DFT results

Formula & Space group & Case & Functional & Calculated lowest direct bandgap [eV] \\
\hline
RbKPdBr₄ & Pmmm, #47 & under +3.38% shear between [001] and [100] & DFT-HSE06 & 2.638 \\
LuAlNb₂O₈ & Cm, #8 & - & DFT-HSE06 & 5.170 \\
Sc₂InAlN₄ & P2/m, #10 & - & MS2 & 1.877 \\
SiSSe & Cmmm, #65 & - & HSE06+D3(BJ) & 3.067 \\
SrCaOTe & P6₃mc, #186 & - & DFT-r2SCAN & 1.971 \\
MgCd2S3 & Immm & - & TASK & 1.973 \\
ZnIn₆SiN₈ & P4̄2m, #111 & - & mTASK & 0.620 \\
Sn₂GeSi & C2, #5 & - & DFT-HSE06 & 0.600 \\